Calculated properties

With r²SCAN, we obtain for a neutral Pt vacancy defect in Pt3ZnO6 (Cmmm, No. 65) (Wyckoff position 2b (0.5, 0, 0), in the Pt-rich limit) a formation energy before geometry optimization of 1.94 eV.
With r²SCAN, we obtain for a neutral O vacancy in Tb2Ru2O7 (Fd-3m) (site 48f at 0.41 0.12 0.12, O-rich) a formation energy before geometry optimization of 4.69 eV and a change in net magnetisation with 4f moments omitted of 0.0 Bohr magnetons.